| compound | symmetry | method | result |
|---|---|---|---|
| Hf3RuPd2 | P4/mmm | r²SCAN | resistivity times mean free path along worst axis 39.4 ×10⁻¹⁶ Ω m² |
| Mg8IrZn2 | Imm2 | r²SCAN | permittivity at 633 nm (ε1) -18; permittivity at 633 nm (ε2) 21 |
| Nb2PdSn | Immm | r²SCAN | volume 17.6 Å³ per atom |
| Pd3PtB | Immm | r²SCAN | mean Bader basin volume (Pd) 15.5 Å³; mean Bader basin volume (Pt) 17.1 Å³; mean Bader basin volume (B) 5.4 Å³ |
| NaCaCrCl6 | P-31c | r2SCAN+U+rVV10 | volume 24.2 Å³ per atom |
| Li2CeCl6 | P-31c | r2SCAN+rVV10 shifted to the HSE06 gap | refractive index at 589 nm (across c) 1.96; refractive index at 589 nm (along c) 1.87 |
| Ca12Cu6In | Im-3 | r²SCAN | electrons outside the atoms per formula unit 0.69 |
| IrPd2Ga2 | Cmmm | r²SCAN | quadrupole coupling size (Ga) 3.36 MHz; highest NQR line (Ga) 1.69 MHz |